DFT results

CoTiPr2O6 [Fm-3m, cubic]
functional: SevenNet-l3i5 (machine-learned potential)
K0: 137 GPa

Cd2SSe [P3m1]
functional: PBE
K0: 49 GPa

V3NbO8 [Cmmm, orthorhombic]
functional: SevenNet-l3i5 (machine-learned potential)
K0: 206 GPa

Al2In2As3Sb [Pm, monoclinic]
functional: PET-MAD-S 1.6 (machine-learned potential)
K0: 57 GPa